First-principles data

| Compound | Space group | Functional | Calculated widest DOS gap near the Fermi level EF [eV] | Calculated occupied-unoccupied gap [eV] |
|---|---|---|---|---|
| In4PAsSb2 | I-42m | HSE | 0.281 | 0.281 |